| Crystal | Symmetry | Functional | Remark | Result |
|---|---|---|---|---|
| C₁₉H₁₇N | P2₁ | r2SCAN+rVV10 | - | gap slope with pressure -18.9 meV/GPa; calculated gap slope with log volume 0.18 eV; calculated least direct gap slope with log volume 0.14 eV; hydrostatic bulk modulus 9.4 GPa |
| NbNiRuPt | Pmmm | r²SCAN | - | formation energy -0.4 eV per atom |
| K2RhH2F8 | P21/c | r²SCAN | - | net magnetic moment 0.1 μB per atom |
| CuAu₄Si | P4/mmm | r²SCAN | - | mean Bader charge (Cu) 0.35 e; mean Bader charge (Au) -0.34 e; mean Bader charge (Si) 1.01 e |
| CsTiSn2Cl8 | P-1 | r2SCAN+U+rVV10 shifted to the HSE06 gap | - | onset of direct absorption at 1 per μm 3.01 eV; calculated onset above band gap 0.14 eV; onset of direct absorption at 10 per μm 4.40 eV; direct absorption at 589 nm 0.00 per μm; efficiency of an ideal solar cell 0.5 μm thick by direct absorption 2.0 % |
| CsCuNiF₅ | Imma | r2SCAN+U shifted to the HSE06 gap | - | refractive index at 589 nm (along a) 1.54; refractive index at 589 nm (along b) 1.58; refractive index at 589 nm (along c) 1.59 |
| Y5BTe2 | Pbam | r2SCAN+rVV10 | - | site moments (B) -0.04 μB |
| SrPt₃As | I4mm | r²SCAN | - | formation energy -0.8 eV per atom |
| BaMg₂BiSb | P3m1 | r2SCAN shifted to the HSE06 gap+SOC | - | refractive index at long wavelengths 3.19; electronic permittivity 10.2; refractive index at 589 nm 3.75; birefringence at long wavelengths 0.047; birefringence at 589 nm 0.122; onset of direct absorption at 1 per μm 1.31 eV |
| Ca3Pd2P3 | Cmcm | r²SCAN | - | colour CIELAB (L*) 65; colour CIELAB (a*) 0.00; colour CIELAB (b*) -2; colour CIELAB (C*) 2 |
| LiTlPbF₄ | P2₁/m | r²SCAN | - | energy above hull 63 meV/atom; cohesive energy 3.90 eV/atom; density 6.85 g/cm³; formation energy with spin-orbit coupling -2.397 eV/atom |
| Tl₂TbBiSe₄ | P2/m | r2SCAN+rVV10 shifted to the HSE06 gap | 4f levels left out | calculated onset above band gap 0.84 eV; onset of direct absorption at 10 per μm 2.35 eV; direct absorption at 589 nm 6.6 per μm; efficiency of an ideal solar cell 0.5 μm thick by direct absorption 12.3 % |
| RbLuPo₂ | R3̄m | r2SCAN+rVV10 shifted to the HSE06 gap | - | refractive index at long wavelengths 2.69; electronic permittivity 7.24; refractive index at 589 nm 3.20; birefringence at long wavelengths 0.190; birefringence at 589 nm 0.474; onset of direct absorption at 1 per μm 2.20 eV |
| Ba₂MgPtAu | P4/nmm | r²SCAN | - | states at the Fermi level 0.62 per eV per atom |
| cryolite-type Na₃YCl₆ | - | r2SCAN+rVV10 | - | electrons per atom (filled shells, Y 4d) 1.6; electrons per atom (filled shells, Cl 3p) 5.6; band centre from the valence band top (filled shells, Cl 3p) -1.06 eV |
| BaPdO₃ | P6₃/mmc | r2SCAN shifted to the HSE06 gap | - | refractive index at long wavelengths 2.32; electronic permittivity 5.40; refractive index at 589 nm 2.44; birefringence at long wavelengths 0.262; birefringence at 589 nm 0.294; Abbe number 15 |